| compound | space group | theory | result |
|---|---|---|---|
| C26H32Cl4N4O2Pt | P-1 | r²SCAN+rVV10 | nearest-neighbour H–C distance 1.08 Å; nearest-neighbour N–C distance 1.30 Å; nearest-neighbour C–O distance 1.32 Å; NN C–C separation 1.39 Å; nearest-neighbour N–Pt distance 2.07 Å; nearest-neighbour Pt–Cl distance 2.33 Å |
| Na2PuCdSb2 | Pmc21, #26 | r²SCAN+rVV10 | centroid of the occupied Sb 5s PDOS (EF = 0) -9.76 eV; occupation n_5p per Sb atom 4.2; centroid of the occupied Sb 5p PDOS (EF = 0) -2.77 eV |
| SrBiRuO6 | P-31c | r²SCAN | B0 92 GPa |
| ZnV2S4 | Ima2, #46 | r²SCAN | average electron effective mass 7.20 m_e |
| La2Au3Ge5 | Ibam, #72 | r²SCAN | V/N 21.3 Å^3/atom |
| YMnW2O8 | P-1 | HSE | computed band gap 0.91 eV |
| Sr2Pd6SiB | R-3m, #166 | r²SCAN | C_abs/V of a small sphere in water (400–700 nm) 21 μm²/μm³; C_abs/V of a small sphere in water (700–1350 nm) 9.2 μm²/μm³ |
| CaGa3Al4 | P4/mmm | r²SCAN | mean Ca Bader volume 15.1 Å³; mean Ga Bader volume 29.4 Å³; mean Al Bader volume 13.2 Å³ |
| CsPbSeF | R-3m, #166 | r²SCAN+rVV10 | computed Eg^dir (with SOC) 1.51 eV |
| Fr2ZrS3 | Cmcm, #63 | r²SCAN+rVV10 | nearest-neighbour Zr–S distance 2.36 Å; nearest-neighbour Fr–S distance 3.56 Å |
| La2RhZn3Ge4 | P-4m2, #115 | r²SCAN | mean La Bader volume 22.3 Å³; mean Rh Bader volume 20.6 Å³; mean Zn Bader volume 15.2 Å³; mean Ge Bader volume 20.7 Å³ |
| CsTl2VSe4 | I-42m, #121 | HSE | computed band gap 2.40 eV |